When a substitutional fluorine impurity (F_O) in low-density (4.75 g cm⁻³) amorphous InGaZnO4 (at an O site originally bonded to Ga at 1.82 Å, In at 2.06 Å, In at 2.11 Å) is calculated with DD-PBE0 (remark: a learned potential made the glass; not checked against measurements; one site in one model; the ion has left its site, so it's more like an interstitial near a neutral vacancy), the transition level ε(+1/-1) measured down from the CBM is -0.01 eV.